Simulation summary

| crystal | case | method | remark | result |
|---|---|---|---|---|
| otherwise clean Si(001)-(2×1) with all first-layer atoms being Ge | reaction SiHCl2* → SiHCl* + Cl* (decomposition of an adsorbed fragment; the group's Cl moves to a surface Ge atom that is three or more bonds from its site, and its Si atom bonds to a surface Ge atom that is two bonds from its site) at the two atoms of one dimer (Ge-SiHCl2 and Ge-H), slab model with a 2.36 nm² lateral cell | r²SCAN+rVV10 | - | ΔZPE‡ -0.02 eV |
| non-crystalline Ga-Zn oxide of metal composition Ga:Zn = 1:2 | Zn atom (bonded to 4 O; 3.15 Å from the defect) at interstitial H (charge +1; as a hydroxyl; nearest metals Zn at 2.5 Å, Zn at 2.5 Å, Zn at 2.7 Å, Zn at 2.9 Å and Zn at 3.2 Å) | r2SCAN | such values missed their lab check; a learned potential made the glass; includes a lasting rearrangement of the glass | electric quadrupole interaction constant C_Q(⁶⁷Zn) -12.9 MHz; electric field gradient asymmetry parameter 0.51 |
| thermal IrSi ALD on Si-terminated IrSi(011) (cell axes b < a < c) with Ir(acac)(CO)2 as the first precursor and SiH2I2 as the second | doses: 10 Pa for 2 s then 100 Pa for 10 s, with 5 s purges, acac: acetylacetonate | a mean-field microkinetic model on rev-vdW-DF2 (worse than guessing on published processes) | this model missed its lab check; growth from the precursor alone may be false; the precursor already loosens a ligand as it lands; the model has no sink for the precursor's carbon, so any that stays limits growth; some by-products' volatility is assumed; saturation is unsure, as dense layers rebuild the surface; by-products leave only because the model's crowding weakens their binding; unlimited, CVD-like growth from an endless supply of gas, off the film's composition, with solid SiO2 favoured; the amount may depend on the film's assumed reach | net Ir gain per ALD cycle at a substrate temperature of 400 °C 36 atoms/nm²; net Si gain per ALD cycle at a substrate temperature of 400 °C 61 atoms/nm² |
| Ru(0001), with a full layer of H in fcc hollows | C atom (in C4H9O; bonded to 2 H, O and C) of reacted butanal (turned into C4H9O (with H from the slab, on Ru)), coverage 0.99 per nm² | RPBE ΔSCF on r²SCAN+rVV10 geometries | its lab check passed, but had no case like this; other products may be lower | C 1s core-level binding energy relative to EF (calibrated against one experimental peak) 285.86 eV |
| polar orthorhombic Hf0.5Zr0.5O2 (space group Pca2₁) | (001) epitaxial film, +1% biaxial strain, alloy modeled by one Hf16Zr16O64 SQS | LDA | not checked against measurements | theoretical band-gap energy 4.0 eV |
| Σ83 (735)[11-2] symmetric tilt grain boundary in diamond-cubic Si | - | r2SCAN | - | closest Si-Si contact distance 2.28 angstrom |
| gas-phase dissociation AlH(OEt) → Al(OEt) + H | - | r²SCAN-D4//ωB97X-D3(BJ) | not checked against measurements | 0 K bond dissociation energy 1.67 eV |
| MgSiO3 in non-crystalline form | reaction Si-O + NH3 → Si-NH2 + H-O of one molecule with one Si-O bond, averaged over 3 representative bonds | rev-vdW-DF2 on r²SCAN+rVV10 geometries | barely checked against measurements; a learned potential made the glass; probably about 0.2 eV too low, to judge by coupled cluster on molecules; the search is unsure in glasses with a metal; at some sites the attacked bond doesn't fully break | E(TS) − E(free molecule) − E(empty glass) 2.67 eV |
| Hf0.5Zr0.5O2 (polar orthorhombic Pca2₁) doped with In on 12.5% of the cation sublattice and charge-balanced by vacancies on 3.12% of O sites | σ = 0, Hf14Zr14In4O62 SQS (one configuration), monodomain, direction 1 = longest axis, direction 3 = +P defined from the fluorite structure | r²SCAN+rVV10 | not checked against measurements | d31 piezoelectric coefficient 2.6 pm/V; d32 piezoelectric coefficient -4.8 pm/V; d15 piezoelectric coefficient 2.3 pm/V; d24 piezoelectric coefficient 10.8 pm/V |
| m-ZrO2 | interstitial C atom, charge +1, spin 1/2, about C1 symmetry, nucleus: O with 1 C at 1.40 Å and 3 Zr at 2.18 to 2.35 Å, 1.4 Å from the atom with the most spin | PBEsol on HSE06 geometries | this charge is never the stable one | ¹⁷O Fermi contact term -5.33 MHz; electron–nuclear dipolar coupling constant T for ¹⁷O (A∥ = A_iso + 2T) -13.9 MHz; ¹⁷O CQ -6.17 MHz; Voronoi spin population of the atom 0.090 electrons |
| hcp Ru(0001) / 7.2 O atoms per nm² / CsCl-type RuAl(110) junction | ordered bottom → top, 15:8 lateral supercell, strained ≤2%, close-packed directions in parallel | r2SCAN | an idealized interface; a lower structure may exist | mean Bader charge of the interlayer's O atoms -1.65 e; minimum O-Al distance 1.78 angstrom; minimum O-Ru distance 2.05 angstrom |
| rearranged form of amorphous SiO2 with F | one impact of a neutral 25 eV Ar atom, incident along the normal, on a line that passes 0.56 Å from F 1.4 Å below the top and 0.92 Å from Si 2.3 Å below the top, slab at 0 K | RPBE on r²SCAN geometries | not checked against measurements; one trajectory, not a mean; a learned potential made the glass | ΔE from the pre-impact slab and free projectile to the relaxed slab and everything that left it, at rest 3.48 eV |